Computed values

Calculations on In$_2$Ga$_2$SeTe$_3$ (space group #42) (at p = 4.5 GPa) with MACE-MPA-0 (machine-learned potential) yield a V/N of 26.6 Å³/atom.
Calculations on Na$_2$ZnS$_2$ (space group #14) with DFT-LDA yield a V/N of 20.0 Å³/atom.